Task: estimate the LDA result for InBNAs (P3m1).
Answer: average volume per atom 14 Å³/atom

Q: What does SevenNet-0 (machine-learned potential) give for epsilon-iron monosilicide (P2₁3, #198) (+1.6% uniaxial strain along [111])?
A: The average volume per atom is 11 Å³/atom.